Computed values

Formula & Space group & System & Functional & Remark & Result \\
\hline
NbS & P-3m1 & - & WC & - & density of states within about 0.4 eV of the Fermi level 0.598 states/eV per atom \\
RhZr6As2 & P31m & - & PBEsol & - & density of states within about 0.4 eV of the Fermi level 0.814 states/eV per atom \\
Sn2V4Nb3 & P-3m1 & neutral Sn antisite on the Nb site (next to 6 Sn and 8 V), 36-atom cell & SOGGA & - & density of states within about 0.4 eV of the Fermi level 1.003 states/eV per atom \\
A15 AuTa3 & Pm-3n & substitutional Na on the Au site, 1 in 8 & LDA & - & density of states within about 0.4 eV of the Fermi level 1.087 states/eV per atom \\
V5TiSb2 & P-4m2 & - & PBEsol & - & density of states within about 0.4 eV of the Fermi level 1.118 states/eV per atom \\
B2 CoTi & - & substitutional Bi on the Co site, 1 in 16 & PBEsol & - & density of states within about 0.4 eV of the Fermi level 1.140 states/eV per atom; spin polarisation near the Fermi level 4.36 %; largest spin moment on one atom 0.885 μB \\
AuTlSe & C2/m & substitutional As on the Se site, 1 in 12 & r2SCAN & doubtful: the average over energy may be far from the value at the Fermi level itself, and can even change the other way & density of states within about 0.4 eV of the Fermi level 0.141 states/eV per atom \\
ZnCa3 & Cmcm & neutral Ca vacancy (6-fold site), 24-atom cell & AM05 & - & density of states within about 0.4 eV of the Fermi level 1.087 states/eV per atom \\
AgGa6Sn & P4/mmm & Au substituting for Ag, 1 in 4 & r2SCAN+SOC & - & density of states within about 0.4 eV of the Fermi level 0.348 states/eV per atom \\
GaRu4Ta2Zr & C2/m & - & HSE06 & - & density of states within about 0.4 eV of the Fermi level 0.450 states/eV per atom \\
Pt5MgAs & P4/mmm & substitutional Sb on the As site, 1 in 4 & HSE06 & - & density of states within about 0.4 eV of the Fermi level 0.334 states/eV per atom \\
Al3IrTi2 & P6_3/mmc & substitutional Ag on the Ir site, 1 in 6 & HSE06 & - & density of states within about 0.4 eV of the Fermi level 0.338 states/eV per atom; spin polarisation near the Fermi level 19.79 %; largest spin moment on one atom 1.178 μB \\
Hf3Zr3TiN7 & I4mm & C substituting for N (site 5 of 7), 14.3% C & HSE06 & - & density of states within about 0.4 eV of the Fermi level 0.274 states/eV per atom \\
Ti2InN & P63/mmc & - & SCAN+rVV10 & - & density of states within about 0.4 eV of the Fermi level 0.505 states/eV per atom \\
Hf2ZrTiSe8 & P2 & - & rev-vdW-DF2 & - & density of states within about 0.4 eV of the Fermi level 0.238 states/eV per atom \\
AlZr2Mg & P4/mmm & neutral Zr vacancy, 36-atom cell & v2-sregTM & - & density of states within about 0.4 eV of the Fermi level 0.810 states/eV per atom \\
Al2Co3Si & P4/mmm & - & PBEsol & - & density of states within about 0.4 eV of the Fermi level 0.510 states/eV per atom; spin polarisation near the Fermi level 13.51 %; largest spin moment on one atom 0.503 μB \\
AlCu3S4 & I-42m & neutral Cu vacancy (site 2 of 2), 40-atom cell & optB88-vdW & - & density of states within about 0.4 eV of the Fermi level 0.644 states/eV per atom \\
AlPtRuMo5 & Pmm2 & substitutional Ni on the Pt site, 1 in 4 & r2SCAN+rVV10 & - & density of states within about 0.4 eV of the Fermi level 0.591 states/eV per atom \\
Zn3AgBa2 & Fmmm & substitutional Au on the Ag site, 1 in 4 & PBEsol & - & density of states within about 0.4 eV of the Fermi level 0.673 states/eV per atom \\
RuScSr2O6 & R-3 & substitutional N on the O site, 1 in 18 & PBEsol & not the ground state; doubtful: the moment doesn't fit the electron count, so bands are partly filled on this k-mesh & density of states within about 0.4 eV of the Fermi level 0.284 states/eV per atom; spin polarisation near the Fermi level 1.08 %; net spin moment of the cell 4.981 μB; largest spin moment on one atom 1.536 μB \\
Ag8InTe6 & P1 & close pair & PBEsol & - & density of states within about 0.4 eV of the Fermi level 0.274 states/eV per atom \\
W3TaS2Se6 & P-6m2 & substitutional As on the Se site (site 1 of 3), 1 in 18 & rev-vdW-DF2 & - & density of states within about 0.4 eV of the Fermi level 0.205 states/eV per atom \\
AuPtSr2N & P4/mmm & neutral Sr vacancy, 30-atom cell & PBEsol & - & density of states within about 0.4 eV of the Fermi level 0.407 states/eV per atom \\